DFT results

Formula; System; Theory; Mean length of the stretching bonds [Å]
Si(001)-(2×1) surface covered with adsorbed hydrogen; "band of the Si-H stretch of SiH2 bonded to two Si (the lower in wavenumber of 2 such; one mode per cell) at the reacting site before the step H* + H* → H2(g) (with one atom from each of two neighbouring top atoms that aren't dimerised (SiH-H and GeH-H); each site atom also has an outer H), cell area 2.4 nm²"; rev-vdW-DF2; 1.505